First-principles data

Calculations on La2Cu6P3 (space group P-62m) with PET-OMat-S (machine-learned potential) yield a ΔHf of -0.6 eV/atom.

With PBEsol, we obtain for Zr4NbC5 (space group I4/mmm) a ΔHf of -0.9 eV/atom.

Calculations on Au2CuAgGe8P8 (space group P2) with PBEsol yield a ΔHf of 0.1 eV/atom.

With SOGGA, we obtain for La5TlS4 (space group I4/m) a ΔHf of -1.8 eV/atom.

With HSE06, we obtain for V4InGaC2 (space group P-6m2) (remark: doubtful: it includes the strain energy of another functional's geometry) a ΔHf of -0.5 eV/atom.

Calculations on Al2PSb (space group Pmn21) with vdW-DF-C09 yield a ΔHf of -0.3 eV/atom.

Calculations on La4SnPbO10 (space group P2/m) with PBEsol yield a ΔHf of -2.7 eV/atom.

With HSE06, we obtain for Hf3Co2CuAu2 (space group Ama2) (remark: doubtful: it includes the strain energy of another functional's geometry) a ΔHf of -0.3 eV/atom.

Calculations on HfZr2PtAu2Al3 (space group Amm2) with PBEsol yield a ΔHf of -0.8 eV/atom.

With r2SCAN, we obtain for AuGa2 (space group Fm-3m) a ΔHf of -0.2 eV/atom.

With MACE-MPA-0 (machine-learned potential), we obtain for Zr3Ni4Ge4 (space group Immm) a ΔHf of -0.7 eV/atom.

Calculations on Cu2SiO3 (space group Cmc21) with LDA (remark: doubtful: it includes the strain energy of another functional's geometry) yield a ΔHf of -1.7 eV/atom.

Calculations on BaGa2Ge2 (space group Cmcm) with PBEsol yield a ΔHf of -0.4 eV/atom.

With LAK, we obtain for Nb4Se3S3 (space group Pm) (remark: doubtful: it includes the strain energy of another functional's geometry) a ΔHf of -1.1 eV/atom.

Calculations on Sc6Bi3SbTe2 (space group C2) with PBEsol yield a ΔHf of -0.9 eV/atom.

Calculations on Sc4AsP2Se (space group P4/mmm) with MACE-MPA-0 (machine-learned potential) yield a ΔHf of -1.5 eV/atom.

With WC, we obtain for Pd4Au3Al (space group I4/mmm) (remark: doubtful: it includes the strain energy of another functional's geometry) a ΔHf of -0.4 eV/atom.

Calculations on AgZnTe2 (space group I-42d) with PBEsol yield a ΔHf of -0.1 eV/atom.

Calculations on CoAl5 (space group P-3m1) with HSE06 (remark: doubtful: it includes the strain energy of another functional's geometry) yield a ΔHf of -0.1 eV/atom.

With PBEsol, we obtain for LaSbO4 (space group I41/a) a ΔHf of -2.4 eV/atom.

Calculations on CsKZnSn (space group Ama2) with PBEsol yield a ΔHf of -0.2 eV/atom.

Calculations on Hf2PtGa2 (space group C2/m) with r2SCAN yield a ΔHf of -0.8 eV/atom.

Calculations on CuCr2Se4 (space group Fd-3m) with PET-OMat-S (machine-learned potential) yield a ΔHf of -0.5 eV/atom.

With PET-MAD-S 1.6 (machine-learned potential), we obtain for NaTl2AlF6 (space group Fm-3m) a ΔHf of -3.0 eV/atom.

Calculations on a free-standing 2D crystal of Pt4S3Se3Te2 (space group Cm) (1-layer slab) with r²SCAN+D3(BJ) yield a ΔHf of -0.4 eV/atom.

With mBEEF, we obtain for SnB2O3F2 (space group P31m) (remark: doubtful: it includes the strain energy of another functional's geometry) a ΔHf of -2.5 eV/atom.

Calculations on NbSnS3Se (space group Ima2) with PBEsol yield a ΔHf of -0.7 eV/atom.

With r2SCAN, we obtain for FrPbBi (space group Imm2) a ΔHf of -0.4 eV/atom.

Calculations on SrRh2Ga2 (space group I4/mmm) with r2SCAN yield a ΔHf of -0.8 eV/atom.

With PBEsol, we obtain for Bi2Se3O10 (space group C2/c) a ΔHf of -1.0 eV/atom.

Calculations on Mn2Fe4Co (space group R3m) with r2SCAN yield a ΔHf of 0.1 eV/atom.

Calculations on Np2TaRh9 (space group P-3m1) with PBEsol yield a ΔHf of -0.4 eV/atom.